[r2SCAN+D3(BJ)] Hf3 Te8 Ti1 (space group R-3m): volume = 31 Å3/atom
[r2SCAN+rVV10] Co3 Ir6 Sc2 Zr1 (space group C2/m): volume = 15 Å3/atom
[HSE06] Ca2AlTaO6 (space group P21/c): volume = 11 Å3/atom
[PBEsol] Co4 Rh3 (space group R-3m): volume = 12 Å3/atom
[PET-OMAD-S (machine-learned potential)] C2 Si5 Sn1 (space group P-42m) (remark: doubtful: it relaxed to a cell whose proportions differ from the given one's by over 8%): volume = 16 Å3/atom
[TPSS] Pb2 S3 Sn1 (space group Immm): volume = 26 Å3/atom
[PBEsol] Cd4 S3 Sn1 Te2 (space group R3m): volume = 23 Å3/atom
[SevenNet-0 (machine-learned potential)] Al3 Ga3 Ti8 (space group C2/m): volume = 17 Å3/atom
[PBEsol] Cr3 Pd1 (space group Pm-3n): volume = 12 Å3/atom
[PET-OMat-S (machine-learned potential)] Al1 Ca6 Zn1 (space group I4/mmm): volume = 34 Å3/atom
[PBEsol] Ba2 P1 Sb1 Sn1 (space group P2_1/m) (remark: doubtful: it relaxed to a cell whose proportions differ from the given one's by over 8%): volume = 36 Å3/atom
[r2SCAN] HgZn2Cd2STe4 (space group C2): volume = 30 Å3/atom